HfZr2Pd2 (P4/nmm) by r²SCAN → formation energy per atom -0.5 eV/atom
TaS (P21/m) by r2SCAN+rVV10 → magnetization M 0.0 μB/atom
TaCuGa2 (P4/mmm) by r²SCAN → magnetization M 0.0 μB/atom
K2Cu2HfTe4 (C2/m) by r²SCAN → compression modulus 33 GPa